{"compound": "Lu2BaO4", "space_group": "Cmcm, No. 63", "system": "at 600 K", "method": "r2SCAN meta-GGA", "lattice thermal conductivity (a) [W/(m K)]": 4.7, "lattice thermal conductivity (b) [W/(m K)]": 3.1, "lattice thermal conductivity (c) [W/(m K)]": 3.0}
{"compound": "B2CS", "space_group": "I-42d, No. 122", "system": "at 600 K", "method": "r2SCAN meta-GGA", "lattice thermal conductivity [W/(m K)]": 54, "isotopically pure lattice thermal conductivity [W/(m K)]": 58, "lattice thermal conductivity in 100 nm grains [W/(m K)]": 34, "lattice thermal diffusivity [mm²/s]": 14, "isochoric heat capacity [MJ/(m³ K)]": 3.83, "heat capacity weighted anharmonic linewidth percent of frequency": 0.40}
{"compound": "Ca2Mg2CuP3", "space_group": "P63/mmc", "system": "at 600 K", "method": "r2SCAN meta-GGA", "lattice thermal conductivity (a) [W/(m K)]": 3.0, "lattice thermal conductivity (b) [W/(m K)]": 3.0, "lattice thermal conductivity (c) [W/(m K)]": 1.9}
{"compound": "HgAg2SiTe4", "space_group": "I-42m, No. 121", "system": "at 300 K", "method": "r2SCAN+rVV10", "lattice thermal conductivity [W/(m K)]": 0.45, "isotopically pure lattice thermal conductivity [W/(m K)]": 0.45, "lattice thermal conductivity in 100 nm grains [W/(m K)]": 0.38, "lattice thermal diffusivity [mm²/s]": 0.35, "isochoric heat capacity [MJ/(m³ K)]": 1.28, "heat capacity weighted anharmonic linewidth percent of frequency": 7.2}
{"compound": "Cu2BS3", "space_group": "Cc, No. 9", "system": "at 300 K", "method": "r2SCAN meta-GGA", "remark": "metallic, and in good metals electrons carry most of the heat; the lattice part leaves out scattering by electrons, so may be too high", "lattice thermal conductivity [W/(m K)]": 9.6, "isotopically pure lattice thermal conductivity [W/(m K)]": 9.7, "lattice thermal conductivity in 100 nm grains [W/(m K)]": 4.1, "lattice thermal diffusivity [mm²/s]": 4.3, "isochoric heat capacity [MJ/(m³ K)]": 2.26, "heat capacity weighted anharmonic linewidth percent of frequency": 1.7}
{"compound": "MnSrO2I", "space_group": "Cmcm, No. 63", "system": "at 600 K", "method": "r2SCAN+U", "lattice thermal conductivity [W/(m K)]": 2.1, "isotopically pure lattice thermal conductivity [W/(m K)]": 2.1, "lattice thermal conductivity in 100 nm grains [W/(m K)]": 1.9, "lattice thermal diffusivity [mm²/s]": 1.1, "isochoric heat capacity [MJ/(m³ K)]": 1.83, "heat capacity weighted anharmonic linewidth percent of frequency": 4.6}
{"compound": "Zr3Pd4Bi2Sb2", "space_group": "I-42m", "system": "at 600 K", "method": "r2SCAN meta-GGA", "lattice thermal conductivity [W/(m K)]": 3.1, "isotopically pure lattice thermal conductivity [W/(m K)]": 3.1, "lattice thermal conductivity in 100 nm grains [W/(m K)]": 1.9, "lattice thermal diffusivity [mm²/s]": 1.8, "isochoric heat capacity [MJ/(m³ K)]": 1.74, "heat capacity weighted anharmonic linewidth percent of frequency": 1.4}
{"compound": "VLa3O6", "space_group": "Cmc21, No. 36", "system": "at 300 K", "method": "r2SCAN+U", "lattice thermal conductivity (a) [W/(m K)]": 2.6, "lattice thermal conductivity (b) [W/(m K)]": 2.1, "lattice thermal conductivity (c) [W/(m K)]": 3.4}
{"compound": "BiMgBaF", "space_group": "P4/nmm, No. 129", "system": "at 300 K", "method": "r2SCAN+rVV10", "lattice thermal conductivity [W/(m K)]": 3.7, "isotopically pure lattice thermal conductivity [W/(m K)]": 3.8, "lattice thermal conductivity in 100 nm grains [W/(m K)]": 2.6, "lattice thermal diffusivity [mm²/s]": 2.5, "isochoric heat capacity [MJ/(m³ K)]": 1.49, "heat capacity weighted anharmonic linewidth percent of frequency": 1.8}
{"compound": "Sr2Ca2Sb2O", "space_group": "I4/mmm", "system": "at 300 K", "method": "r2SCAN+rVV10", "lattice thermal conductivity (a) [W/(m K)]": 5.8, "lattice thermal conductivity (b) [W/(m K)]": 5.8, "lattice thermal conductivity (c) [W/(m K)]": 2.0}
{"compound": "InAlN2", "space_group": "Pna21", "system": "at 300 K", "method": "r2SCAN meta-GGA", "lattice thermal conductivity (a) [W/(m K)]": 50, "lattice thermal conductivity (b) [W/(m K)]": 54, "lattice thermal conductivity (c) [W/(m K)]": 53}
{"compound": "WAgSbO6", "space_group": "P-31c, No. 163", "system": "at 600 K", "method": "r2SCAN meta-GGA", "lattice thermal conductivity (a) [W/(m K)]": 1.6, "lattice thermal conductivity (b) [W/(m K)]": 1.6, "lattice thermal conductivity (c) [W/(m K)]": 0.57}
{"compound": "WCa2SrN4", "space_group": "Pmn21, No. 31", "system": "at 600 K", "method": "r2SCAN meta-GGA", "lattice thermal conductivity [W/(m K)]": 3.4, "isotopically pure lattice thermal conductivity [W/(m K)]": 3.4, "lattice thermal conductivity in 100 nm grains [W/(m K)]": 2.6, "lattice thermal diffusivity [mm²/s]": 1.5, "isochoric heat capacity [MJ/(m³ K)]": 2.19, "heat capacity weighted anharmonic linewidth percent of frequency": 3.9}
{"compound": "ScLuO3", "space_group": "P63cm, No. 185", "system": "at 600 K", "method": "r2SCAN meta-GGA", "lattice thermal conductivity [W/(m K)]": 4.7, "isotopically pure lattice thermal conductivity [W/(m K)]": 4.8, "lattice thermal conductivity in 100 nm grains [W/(m K)]": 3.4, "lattice thermal diffusivity [mm²/s]": 1.6, "isochoric heat capacity [MJ/(m³ K)]": 3.00, "heat capacity weighted anharmonic linewidth percent of frequency": 4.3}
{"compound": "Ca2HfTiO6", "space_group": "P21/c", "system": "at 600 K", "method": "r2SCAN meta-GGA", "lattice thermal conductivity [W/(m K)]": 2.4, "isotopically pure lattice thermal conductivity [W/(m K)]": 2.4, "lattice thermal conductivity in 100 nm grains [W/(m K)]": 2.2, "lattice thermal diffusivity [mm²/s]": 0.74, "isochoric heat capacity [MJ/(m³ K)]": 3.25, "heat capacity weighted anharmonic linewidth percent of frequency": 6.2}
{"compound": "UCa3O6", "space_group": "R-3, No. 148", "system": "at 600 K", "method": "r2SCAN meta-GGA", "lattice thermal conductivity [W/(m K)]": 3.2, "isotopically pure lattice thermal conductivity [W/(m K)]": 3.2, "lattice thermal conductivity in 100 nm grains [W/(m K)]": 2.6, "lattice thermal diffusivity [mm²/s]": 1.3, "isochoric heat capacity [MJ/(m³ K)]": 2.57, "heat capacity weighted anharmonic linewidth percent of frequency": 3.8}